crystal & system & functional & remark & thermodynamic threshold energy at 0 K [eV] \\
\hline
dissociative electron attachment to gas-phase Si$_2$HCl$_5$ producing SiCl$_3$⁻ and SiHCl$_2$ & parent molecule: pentachlorodisilane & PBE0-D3(BJ)//ωB97X-D3(BJ) & not checked against measurements & 0.36 \\
gas-phase dissociative ionization e⁻ + tBuNH2 → CH3C(CH2)(CH3)NH2 + H⁺ + 2 e⁻ & parent molecule: tert-butylamine & PBE0-D3(BJ)//ωB97X-D3(BJ) & - & 17.79 \\